Calculated properties

Within harmonic transition-state theory on optB88-vdW//rev-vdW-DF2, the reaction Mo((CH3)3CN)2Cl2* → Mo((CH3)3CN)Cl2* + (CH3)3CN* on Mo(110) precovered with 5.7 CH3 per nm² (1.75 nm² cell) (remark: the same calculation in rev-vdW-DF2 missed its lab check on clean surfaces' barriers; the barrier may be too high, as the path starts above the reactants' lowest state; may be too fast, as any rise to the separated fragments isn't counted) is found to have a log₁₀ of the reaction probability per gas-surface collision at 300 °C, without blocking by the layer of 0.0.
Within BEEF-vdW on rescaled rev-vdW-DF2 geometries, outward diffusion of N at the W(100) surface (1.2 N atoms/nm², from its most stable site 2.15 to 4.3 Å deep to that up to 2.15 Å deep) (remark: the same calculation in rev-vdW-DF2 missed its lab check) is found to have an E_a (overall, without ZPE) of 0.79 eV.